DFT results

1. α-Ga₂O₃, Cl in an interstitial position (Clᵢ): r2SCAN with HSE06 band edges (remark: a lower state may be missing; a further charge may be stable) highest stable charge 5 e
2. tetragonal TiBaO₃ (P4mm, no. 99), In substituting for Ba (In_Ba): DFT-HSE06 (remark: the perfect host is probably unstable at 0 K; this method missed its lab check) highest stable charge 1 e, lowest stable charge -1 e
3. β-Si₃N₄, As in an interstitial position (Asᵢ): DFT-HSE06 (remark: a lower state may be missing; a charge may not be stable; a further charge may be stable; the carriers may be the host's own; this method missed its lab check) highest stable charge 3 e
4. ordered InAs₀.₂₅P₀.₇₅ (P4̄3m, no. 215), Si substituting for P (Si_P), an ordered alloy: DFT-HSE06 (remark: not checked against measurements) highest stable charge 0.00 e, lowest stable charge -1 e
5. zincblende GaAs (F4̄3m, no. 216), C substituting for Ga (C_Ga): DFT-HSE06 (remark: this method missed its lab check) highest stable charge 1 e, lowest stable charge 0.00 e
6. zincblende ZnSe (F4̄3m, no. 216), P in an interstitial position (Pᵢ): r2SCAN with HSE06 band edges (remark: a lower state may be missing; a charge may not be stable; a further charge may be stable) highest stable charge 3 e
7. ferroelectric NbLiO₃, W in an interstitial position (Wᵢ): r2SCAN with HSE06 band edges (remark: a lower state may be missing; a further charge may be stable; the guest may have taken a host atom's site) highest stable charge 6 e
8. rhombohedral Sb2Te3 (R-3m), interstitial Ta: r2SCAN+rVV10 with HSE06 band edges (remark: a lower state may be missing; a charge may not be stable; this method missed its lab check) highest stable charge 3 e, lowest stable charge -1 e
9. ferroelectric orthorhombic HfO₂, Sr substituting for Hf (Sr_Hf): r2SCAN with HSE06 band edges (remark: a charge may not be stable; a further charge may be stable) highest stable charge 2 e
10. zincblende Ge₀.₅Si₀.₅, Er substituting for Si (Er_Si): r2SCAN with HSE06 band edges (remark: this method missed its lab check) highest stable charge 1 e, lowest stable charge -1 e
11. β-MoSi₂, Cl in an interstitial position (Clᵢ): r2SCAN with HSE06 band edges (remark: a lower state may be missing; a further charge may be stable; this method missed its lab check) highest stable charge 1 e, lowest stable charge -1 e
12. 2H-MoTe₂, B in an interstitial position (Bᵢ): DFT-HSE06 (remark: a lower state may be missing; this method missed its lab check) highest stable charge 1 e, lowest stable charge -1 e
13. CuAu-ordered Ga₀.₅Al₀.₅As, Li substituting for Al (Li_Al), an ordered alloy: DD-RSH-CAM (remark: a further charge may be stable) highest stable charge 0.00 e, lowest stable charge -2 e
14. rutile SnO2 (P42/mnm), Y on Sn's site: DD-RSH-CAM (remark: a lower state may be missing; the carriers may be the host's own; a charge may not be stable; a further charge may be stable; this method missed its lab check) highest stable charge 1 e
15. 3R-MoS₂ (R3m, no. 160), Na in an interstitial position (Naᵢ): r2SCAN+rVV10 with HSE06 band edges (remark: a lower state may be missing) highest stable charge 1 e, lowest stable charge 0.00 e
16. WO₃ (tungsten oxide) (P2₁/c, no. 14), P substituting for W (P_W): DD-RSH-CAM (remark: a further charge may be stable; this method missed its lab check) highest stable charge 3 e, lowest stable charge -1 e
17. anatase (TiO₂), Re substituting for Ti (Re_Ti): DFT-HSE06 highest stable charge 3 e, lowest stable charge 0.00 e
18. ZnInGaO₄ (zinc indium gallium oxide) (R3m, no. 160), B substituting for In (B_In): r2SCAN with HSE06 band edges (remark: the carriers may be the host's own; a charge may not be stable; a further charge may be stable) highest stable charge 2 e
19. ordered Hf₀.₅Zr₀.₅O₂ (P2₁, no. 4), In substituting for Zr (In_Zr), an ordered alloy: DFT-HSE06 (remark: not checked against measurements) highest stable charge 1 e, lowest stable charge -1 e
20. ordered Ge₀.₂₅Si₀.₇₅ (P4̄m2, no. 115), Al in an interstitial position (Alᵢ), an ordered alloy: DFT-HSE06 (remark: a further charge may be stable; a lower state may be missing; this method missed its lab check) highest stable charge 1 e, lowest stable charge 0.00 e
21. tausonite (TiSrO₃), Zn in an interstitial position (Znᵢ): DD-RSH-CAM (remark: a further charge may be stable; a lower state may be missing; this method missed its lab check) highest stable charge 2 e, lowest stable charge 0.00 e
22. h-BN, C substituting for B (C_B): DD-RSH-CAM (remark: this method missed its lab check) highest stable charge 1 e, lowest stable charge -1 e
23. ZrO₂ (zirconium oxide) (Pca2₁, no. 29), N substituting for O (N_O), on the 4a site with 3 Zr + 1 O neighbours at a mean 2.23 Å: DD-RSH-CAM (remark: a further charge may be stable; the carriers may be the host's own; a charge may not be stable; this method missed its lab check) highest stable charge 5 e
24. 3C-SiC (F-43m), Zr on C's site: r2SCAN with HSE06 band edges (remark: a charge may not be stable) highest stable charge 4 e